DFT results

Formula  Symmetry  Theory  Elastic Debye temperature [K]
NbRh2Hg  I4/mmm  HSE06 hybrid DFT  339.4